Simulation summary

With r²SCAN, we obtain for an O atom (bonded to 2 In and 2 Ga; 3.86 Å from the defect) at an O vacancy (charge +2; the missing O was bonded to 4 In; nearest metals In at 2.3 Å, In at 2.4 Å, In at 2.5 Å, In at 2.6 Å and Ga at 3.5 Å) in amorphous In-Ga-Zn oxide (In:Ga:Zn = 3:1:2) (remark: not checked against measurements; a learned potential made the glass; without the cell's charged background, about 0.2 eV higher per unit of positive charge; with the core hole its sign may differ) an initial-state O 1s binding-energy shift (relative to its element's mean in the defect-free film) of 0.59 eV and an initial-state O 1s binding-energy shift (relative to the same atom without the defect) of 0.10 eV.

With r²SCAN, we obtain for Cd migration by the vacancy mechanism in Ni2Al3 [P-3m1] (starting from Cd on Ni's site and a vacancy of Ni, whose lowest pair has Cd moved to Al's site) a magnetic moment of Cd (in the lowest state) of 0 μB, a relaxation volume (in the lowest state) of 9.5 Å³, a shortest Cd-Al distance (in the lowest state) of 2.68 Å and a shortest Cd-Ni distance (in the lowest state) of 2.72 Å.

Calculations on SiC (polytype 3C, space group F-43m, dopant Se, C-site dopant occupancy 3.12%, concentration 1.5×10²¹ cm⁻³) (periodic neutral impurities, r2SCAN lattice of the undoped host, spin-orbit coupling neglected) with HSE06 on r²SCAN geometries (remark: not checked against measurements) yield a shift on doping of the lowest level into which the conduction band edge splits of -0.799 eV, a spectral weight of the lowest level into which the conduction band edge splits of 32 %, a shift on doping of the second-lowest level into which the conduction band edge splits of 0.011 eV and a spectral weight of the second-lowest level into which the conduction band edge splits of 66 %.

With LAK on r²SCAN geometries, we obtain for a Ga atom (with a share of the trapped electrons; neighbours O at 1.86, 1.87 and 1.96 Å; nearest metal Zn at 2.46 Å; 1.39 Å from the defect) at an O vacancy (charge 0; the missing O was bonded to 1 Ga and 3 Zn; nearest metals Ga at 1.4 Å, Zn at 1.7 Å, Zn at 1.8 Å, Zn at 2.5 Å and Zn at 3.5 Å) in amorphous In-Ga-Zn oxide (In:Ga:Zn = 1:3:6) (remark: such values missed their lab check; a learned potential made the glass) a quadrupole coupling C_Q of ⁷¹Ga of -19.3 MHz and a field-gradient asymmetry η of 0.65.

With PBEsol with spin-orbit coupling, we obtain for an NbOI2-type monolayer of TiOCl2 (relaxed from a polar start) (remark: not checked against measurements) a valence band maximum relative to the vacuum above (at 0.50 of the way from Γ to X) of -7.593 eV and a conduction band minimum relative to the vacuum above (at Γ) of -5.614 eV.

Calculations on the (F_O–Al_Zr) defect complex in ZrHfO4 [Pc] (polar orthorhombic phase, Hf and Zr in alternate (001) planes, charge +1, spin 1/2, on the O site with 2 Hf and 1 Zr at a mean 2.11 Å, about C1 symmetry, nucleus: Hf with 7 O at 2.02 to 2.30 Å, 2.3 Å from the atom with the most spin) with HSE06 (remark: a lower, rearranged state exists; the isotropic part lacks core polarization) yield a principal ¹⁷⁷Hf hyperfine value (smallest in size) of -9.01 MHz, a principal ¹⁷⁷Hf hyperfine value (middle in size) of -9.21 MHz and a principal ¹⁷⁷Hf hyperfine value (largest in size) of -9.81 MHz.

Calculations on one N2 molecule in B-doped silica glass with B/Si = 4/15 (simulated as Si30B8O72) (static structure, most stable location in one simulation box, center-to-nearest-atom distance in undisturbed glass: 3.52 Å, shortest contact: N···O 3.24 Å) with r²SCAN+rVV10 (remark: the glass is a bond-switching model) yield a harmonic wavenumber of the guest with the glass held still (highest mode) of 2490 cm-1, a harmonic wavenumber of the guest with the glass held still (2nd highest mode) of 100 cm-1, a harmonic wavenumber of the guest with the glass held still (3rd highest mode) of 80 cm-1, a harmonic wavenumber of the guest with the glass held still (4th highest mode) of 70 cm-1 and a harmonic wavenumber of the guest with the glass held still (5th highest mode) of 50 cm-1.

With r²SCAN, we obtain for Zn on Al's site near the interface of amorphous Al2O3 on amorphous In3GaZn2O8 (5.2 Å into the amorphous Al2O3 from interface 1, at a site bonded to 5 O) (remark: one site in one model; shallow levels aren't counted) a stable charge with the Fermi level at the VBM of amorphous In3GaZn2O8 of 0.00 e and a stable charge with the Fermi level at the CBM of amorphous In3GaZn2O8 of -1 e.